TlCuCdSe2 [I-4m2, tetragonal]; DFT-r2SCAN; net moment 0.00 μB/atom
Li6NCl3 [Fm-3m, cubic]; r2SCAN+D4; net moment 0.00 μB/atom
CuZn2GaS4 [I-4, tetragonal]; DFT-r2SCAN; net moment 0.00 μB/atom
Ca4Bi3Sb [Pm-3m, cubic]; DFT-r2SCAN; net moment 0.00 μB/atom
NaTeO3 [R3, rhombohedral]; DFT-r2SCAN; net moment 0.00 μB/atom
BOF [Pmn2_1, orthorhombic]; DFT-r2SCAN; net moment 0.00 μB/atom
ScMo7 [Im-3m, cubic]; DFT-PBEsol; net moment 0.00 μB/atom
ZrCu2Si2 [I4/mmm, tetragonal]; DFT-r2SCAN; net moment 0.00 μB/atom
KC2O3F3 [P1]; DFT-r2SCAN; net moment 0.00 μB/atom
Ba3In2Ge2 [Immm, orthorhombic]; DFT-r2SCAN; net moment 0.00 μB/atom
KNi2As2 [I4/mmm, tetragonal]; DFT-r2SCAN; net moment 0.00 μB/atom
K2BrClF2 [Cmcm, orthorhombic]; r2SCAN+rVV10; net moment 0.00 μB/atom
Pd5Cd4Si [P4/mmm]; DFT-r2SCAN; net moment 0.00 μB/atom
Lu3CuC4 [Immm, orthorhombic]; DFT-r2SCAN; net moment 0.00 μB/atom
HgCdPCl [C2/m, monoclinic]; r2SCAN+rVV10; net moment 0.00 μB/atom
Cu2Se [P4_32_12, tetragonal]; r2SCAN+rVV10; net moment 0.00 μB/atom
ThAuSn [P-6m2, hexagonal]; DFT-r2SCAN; net moment 0.00 μB/atom
BaGa2Te4 [C222]; r2SCAN+rVV10; net moment 0.00 μB/atom
Rb2NaSbF6 [Fm-3m, cubic]; DFT-r2SCAN; net moment 0.00 μB/atom
Ca3Zr2Ta2O12 [R3, rhombohedral]; DFT-HSE06; net moment 0.00 μB/atom
Ti3ZnB4 [P-6m2, hexagonal]; DFT-r2SCAN; net moment 0.00 μB/atom
AgOsO3 [Fd-3m]; DFT-PBEsol; net moment 0.00 μB/atom
LuYRh2 [Fm-3m]; DFT-PBE; net moment 0.00 μB/atom
ordered LiIn0.5Al0.5 [F-43m, cubic]; DFT-PBE; net moment 0.00 μB/atom
RbIBr2 [R-3m]; r2SCAN+rVV10; net moment 0.00 μB/atom
Cs3PtH3 [P4/mmm]; r2SCAN+rVV10; net moment 0.00 μB/atom
TlI-type AgCl [Cmcm]; r2SCAN+rVV10; net moment 0.00 μB/atom
PbAcO2Cl [Cmcm, orthorhombic]; DFT-r2SCAN; net moment 0.00 μB/atom
Lu2WO3F6 [P3c1, trigonal]; DFT-r2SCAN; net moment 0.00 μB/atom
KB5C [Pnma, orthorhombic]; r2SCAN+rVV10; net moment 0.00 μB/atom
K2Zn2O(SO4)2 [I4, tetragonal]; r2SCAN+rVV10; net moment 0.00 μB/atom
AcGaO [R-3m, rhombohedral]; r2SCAN+rVV10; net moment 0.00 μB/atom